Simulation summary

Rb<sub>2</sub>ReBr<sub>2</sub>Cl<sub>4</sub> (space group I4/mmm)
functional: r2SCAN+rVV10
calculated direct band gap: 1.97 eV
calculated band-gap energy (incl. SOC): 1.71 eV

ordered Cs<sub>0.2</sub>Rb<sub>0.8</sub>H (space group Immm)
functional: HSE06
calculated direct band gap: 3.61 eV
calculated band-gap energy (incl. SOC): 3.61 eV

K2YGaCl6 (space group R3)
functional: HSE06
calculated direct band gap: 4.71 eV
calculated band-gap energy (incl. SOC): 4.65 eV

Tl<sub>3</sub>Cu<sub>2</sub>O<sub>4</sub> (space group C2/c)
functional: HSE06
calculated direct band gap: 1.09 eV
calculated band-gap energy (incl. SOC): 1.07 eV

Rb<sub>3</sub>ScSb<sub>2</sub>Se<sub>6</sub> (space group C2/m)
functional: r2SCAN+rVV10
calculated direct band gap: 1.51 eV
calculated band-gap energy (incl. SOC): 1.43 eV

Cu2(OH)3Cl (space group C2/m)
functional: HSE06
calculated direct band gap: 3.53 eV

Cs<sub>4</sub>Hg<sub>3</sub>Cl<sub>10</sub> (space group I4/mmm)
functional: HSE06
calculated direct band gap: 2.51 eV
calculated band-gap energy (incl. SOC): 1.00 eV
calculated minimum direct band gap with spin-orbit coupling: 2.44 eV

C<sub>10</sub>H<sub>14</sub>CdN<sub>8</sub>O<sub>2</sub> (space group P-1)
functional: r2SCAN+rVV10
calculated direct band gap: 5.09 eV

cadmium metagermanate perovskite (space group Pnma)
functional: HSE06
calculated direct band gap: 2.94 eV
calculated band-gap energy (incl. SOC): 2.94 eV

Ba5In2Sb6 (space group Pbam)
functional: r2SCAN+rVV10
calculated direct band gap: 0.20 eV
calculated band-gap energy (incl. SOC): 0.14 eV

RbNa<sub>2</sub>PSe<sub>4</sub> (space group P-42<sub>1</sub>c)
functional: HSE06
calculated direct band gap: 2.41 eV
calculated band-gap energy (incl. SOC): 2.38 eV

Cs<sub>3</sub>AgSe (space group P2<sub>1</sub>/m)
functional: HSE06
calculated direct band gap: 0.31 eV
calculated band-gap energy (incl. SOC): 0.16 eV
calculated minimum direct band gap with spin-orbit coupling: 0.30 eV

Tl<sub>3</sub>NpV<sub>2</sub>S<sub>6</sub> (space group C2/m)
functional: HSE06
calculated direct band gap: 1.10 eV

Cs2TlYbF6 (space group Fm-3m)
functional: HSE06
calculated direct band gap: 4.65 eV

La<sub>3</sub>O<sub>3</sub>(PO<sub>4</sub>) (space group C2/m)
functional: HSE06
calculated direct band gap: 5.57 eV
calculated band-gap energy (incl. SOC): 5.56 eV

RbAgScCl6 (space group C2)
functional: r2SCAN+rVV10
calculated direct band gap: 0.89 eV